LuRuZn2 (#225) by r²SCAN -> density 10.49 g/cm³, cohesive energy 3.59 eV/atom, states at Fermi level 1.11 per eV per atom
Hf2BSe MAX phase by LDA -> density 11.57 g/cm³, states at Fermi level 0.44 per eV per atom
Li5NBr2 (#71) by r²SCAN -> density 2.51 g/cm³, energy above competing phases -18 meV/atom
Sn5Sb4Te3 (#156) by rev-vdW-DF2 -> density 6.61 g/cm³, states at Fermi level 0.49 per eV per atom
CsGaSiTe4 (#82) by r²SCAN -> density 4.39 g/cm³, cohesive energy 3.04 eV/atom
Mg2IrH4 (#12) by r²SCAN -> density 5.82 g/cm³, energy above competing phases 6 meV/atom
Ca2RhH6 (#225) by r2SCAN+rVV10 -> density 3.43 g/cm³, cohesive energy 3.35 eV/atom, states at Fermi level 0.151 per eV per atom
BaCa7Br8F8 (#35) by vdW-DF3-opt2 -> density 4.11 g/cm³, energy above competing phases 22 meV/atom
BeWN2 (#160) by r²SCAN -> density 10.34 g/cm³, energy above competing phases -89 meV/atom, cohesive energy 6.25 eV/atom
PrSn3 (#221) by r²SCAN -> density 7.56 g/cm³, energy above competing phases 42 meV/atom, states at Fermi level 0.64 per eV per atom
Sc2GeI2 (#166) by r2SCAN+rVV10 -> density 4.90 g/cm³, energy above competing phases -44 meV/atom, cohesive energy 4.34 eV/atom
La4Rh3 (#220) by r²SCAN -> density 7.91 g/cm³, energy above competing phases -5 meV/atom, cohesive energy 5.31 eV/atom, states at Fermi level 0.73 per eV per atom
RbAlH4 (#216) by r²SCAN -> density 1.44 g/cm³, energy above competing phases 112 meV/atom, cohesive energy 2.45 eV/atom
LaCuIn (P-62m) by PBEsol -> density 7.78 g/cm³, states at Fermi level 0.66 per eV per atom
Ni2ZrAl (P63/mmc), no spin by r²SCAN -> density 6.76 g/cm³, cohesive energy 5.29 eV/atom, states at Fermi level 0.72 per eV per atom
CaW2O6 (#31) by r²SCAN -> density 7.40 g/cm³, energy above competing phases 70 meV/atom, cohesive energy 6.44 eV/atom, states at Fermi level 0.23 per eV per atom
NaCuHfSe3 (#63) by r²SCAN -> density 6.36 g/cm³, energy above competing phases 15 meV/atom, cohesive energy 4.37 eV/atom
L10 TiGa (P4/mmm) by r2SCAN+rVV10 -> density 6.38 g/cm³, energy above competing phases -21 meV/atom, cohesive energy 4.52 eV/atom, states at Fermi level 0.60 per eV per atom
Li2Ti2CO2 (#166) by r²SCAN -> density 4.05 g/cm³, cohesive energy 5.58 eV/atom, states at Fermi level 0.119 per eV per atom
WI2F6 (#65) by optB86b-vdW -> density 4.91 g/cm³, energy above competing phases 31 meV/atom, states at Fermi level 0.12 per eV per atom
Sn2PoTe (#123) by r²SCAN -> density 7.12 g/cm³, energy above competing phases 7 meV/atom, cohesive energy 2.93 eV/atom, states at Fermi level 0.01 per eV per atom
Ti2NiRuBe4 (#123) by PBE -> density 5.50 g/cm³, energy above competing phases 94 meV/atom, cohesive energy 4.94 eV/atom, states at Fermi level 0.40 per eV per atom
TeSeO4 (#36) by r2SCAN+rVV10 -> density 4.89 g/cm³, energy above competing phases 23 meV/atom, cohesive energy 3.69 eV/atom [expt.: TeSeO4 (Cc): density = 4.927 g/cm³ (X-ray diffraction)]
PClO3 (#4) by vdW-DF3-opt2 -> density 2.47 g/cm³
Au2Sb4Te3 (#164) by PBEsol -> density 8.82 g/cm³, states at Fermi level 0.46 per eV per atom
Au4Zn3Bi2 (#139) by r2SCAN+rVV10 -> density 13.58 g/cm³, energy above competing phases 68 meV/atom, cohesive energy 2.91 eV/atom, states at Fermi level 0.24 per eV per atom
Li3LaSbP (#10) by r²SCAN -> density 4.21 g/cm³, energy above competing phases 44 meV/atom, cohesive energy 3.49 eV/atom
KNa2Bi3 (#47) by r2SCAN+rVV10 -> density 6.50 g/cm³, energy above competing phases 16 meV/atom, cohesive energy 2.21 eV/atom, states at Fermi level 0.32 per eV per atom
ThNI (P4/nmm) by rev-vdW-DF2 -> density 7.96 g/cm³, energy above competing phases -338 meV/atom
monoclinic wolframite scandium orthoniobate by r2SCAN+rVV10 -> density 4.84 g/cm³, energy above competing phases -54 meV/atom, cohesive energy 7.14 eV/atom
NiAs-type RhBi (P63/mmc) by r²SCAN -> density 12.27 g/cm³, states at Fermi level 0.61 per eV per atom [expt.: density = 12.65 g/cm³ (pycnometric)]
ThPd2Be2 (#139) by PBEsol -> density 9.92 g/cm³, states at Fermi level 0.59 per eV per atom